First-principles data

- AlAs (F-43m), interstitial Frank partial, (111) stacking fault bounded by 1/3⟨111⟩ partials running along ⟨110⟩, minimum-energy core found, arrayed dipoles with a core-to-core spacing of 19 Å: HSE06 on r²SCAN geometries (remark: not checked against measurements; the cell has little or no gap, so it may not be converged; a split core, whose energy depends on the cell) average line energy of the Al- and As-terminated dislocation cores, sum of core, elastic strain and fault terms 1.016 eV/Å